Calculated properties

TiCuGeSi (P4/nmm, No. 129), (100) surface plane, 5.4 Å film
functional: r²SCAN+rVV10
work function: 4.53 eV

ScHfZrAl3 (Imm2)
functional: GGA-PBEsol
density of electronic states g(E) within roughly 0.4 eV on either side of the Fermi level: 0.759 states/eV per atom
mixing enthalpy with respect to Imma ScZr₂Al₃ and Imma ScHf₂Al₃: -0.140 meV per atom

NbW (P4/nmm, No. 129), (001) surface plane, 6.5 Å film
functional: HSE
remark: doubtful: it includes the strain energy of another functional's geometry
γ_surf: 3.19 J/m2

Mo₂AsS₂ (P2₁/m, No. 11)
functional: vdW-DF2
remark: doubtful: it includes the strain energy of another functional's geometry
formation energy from the elements: -0.50 eV atom⁻¹

W₃Mo₃Al₂ (R32, No. 155)
functional: EAM (force field)
bulk modulus B_0: 268 GPa

Sc₂Ir₃Ga (P3̄m1, No. 164), Zn_Ga, 1 in 6
functional: r²SCAN
substitutional energy: 0.54 eV

Cd₂HgTe₃, (100)-oriented film, about 14 Å thick ({11-20} on the underlying hexagonal axes), with Se for the outermost Te
functional: PBEsol+D3
E_vac − E_CBM: 4.35 eV

Fe₈CoRhPt₂ (C2/m, No. 12)
functional: GGA-PBEsol
average volume per atom: 12.3 Å^3/atom

NiC4N6 (P42/mnm), B substituting for C, 1 in 16
functional: HSE
theoretical width of the largest electronic gap close to E_F: 2.308 eV
theoretical HOMO-LUMO energy gap ΔE_HL: 2.064 eV
total spin magnetic moment of the cell: 9 μB
max. atomic spin moment m_s: 1.774 μB

Sc₂Ni₃Si (P6₃/mmc, No. 194)
functional: HSE
remark: doubtful: it includes the strain energy of another functional's geometry
formation energy from the elements: -0.74 eV atom⁻¹

PbZn2CdSSe3 (Pmm2)
functional: HSE
average distance from Zn to its 4 nearest neighbors: 2.480 Å

YSc₂Ni₃ (P4/mmm, No. 123), (110) surface plane, 9.0 Å film
functional: GGA-PBEsol
work function: 3.36 eV

NaScS2 (R-3m), (11-20) surface, 5.6 Å film
functional: HSE
E_vac − E_CBM: 2.86 eV

In6Ga4As3P3Sb4 (C222)
functional: GAM
formation energy from the elements: -0.09 eV atom⁻¹

BeHg₃TeS₃ (R3m, No. 160)
functional: r²SCAN
CBM effective mass: 0.10 m_0

GaTaO₄ (Pna2₁, No. 33)
functional: r²SCAN
average volume per atom: 10.7 Å^3/atom

L12 AuCu₃ (Pm3̄m, No. 221), Nb_Cu, 1 in 24
functional: HSE
density of electronic states g(E) within roughly 0.4 eV on either side of the Fermi level: 0.309 states/eV per atom

Ba₂In₃Ga₄Sn (P4̄m2, No. 115), Gaᵢ[0], 30-atom cell
functional: GGA-PBEsol
density of electronic states g(E) within roughly 0.4 eV on either side of the Fermi level: 0.338 states/eV per atom

Ti₃MoNi₂ (P4/mmm, No. 123)
functional: PET-OMat-S (machine-learned potential)
elastic stiffness c44: 36.71 GPa
isotropic Poisson ratio (VRH): 0.367
longitudinal wave velocity of the polycrystalline aggregate: 5.589 km/s
aggregate shear-wave velocity V_S: 2.560 km/s
elastic Debye temperature θ_D: 353.2 K

Hf₄S₃Se₄Te (P3m1, No. 156), Zr_Hf (site 2 of 4), 25% Zr
functional: optB88-vdW
density of electronic states g(E) within roughly 0.4 eV on either side of the Fermi level: 0.211 states/eV per atom

YFe₄Sn₆, (001)-oriented film, about 9 Å thick (on the ordered crystal's own axes), with Pb for the outermost Sn
functional: AM05
work function: 3.80 eV

MgZr₄Zn (P4/mmm, No. 123), (110) surface plane, 6.6 Å film
functional: GGA-PBEsol
density of electronic states g(E) within roughly 0.2 eV on either side of the Fermi level: 1.208 states/eV per atom

CdIn₂SiAs₄ (I4̄2m, No. 121)
functional: vdW-DF-cx
average volume per atom: 26.7 Å^3/atom

Cu2SiTe3 (Cm), neutral Si-on-Te antisite (next to 2 Cu and 2 Si), 30-atom cell, from the pure elements
functional: HSE
remark: doubtful: it includes the strain energy of another functional's geometry
formation enthalpy: 1.76 eV